DFT results

## MnV<sub>2</sub>O<sub>6</sub> (manganese(II) metavanadate) (C2/c), (010) surface plane, terminated by 2 O over MnV<sub>2</sub>
r²SCAN+U results
tensile surface stress averaged over directions: -0.7 N/m